DFT results

At the DFT-PBE level, a film with its surfaces parallel to the (010) planes of O2Zr (ca. 10 Å thick, outermost oxygen exchanged for selenium) shows a theoretical band gap of 1.84 eV.
At the rev-vdW-DF2 level, a two-dimensional (2D) nanosheet of NbS4Se4W3 [Cm] (N = 2 layers) shows a theoretical band gap of 0.00 eV.